First-principles data

We ran DFT-PBEsol on the band of the symmetric Si-N stretch of N bonded to two C and Si (mixed with the Si-C stretch of CH3 bonded to Si; symmetric N-C stretch of CH3 bonded to N; one mode per cell) at the reacting site after the step O-H* + SiMe2(NMe2)2 → O-SiMe(NMe2)2* + CH4 on α-cristobalite SiO2(101) with 4.9 single silanols per nm² (1.6 nm² cell) (remark: not checked against measurements; the product may have lower forms; less sure, as it couples to atoms that were held; rough, from few k-points) and found that its sum of the two in-plane components of the infrared intensity per cell is 24 km/mol.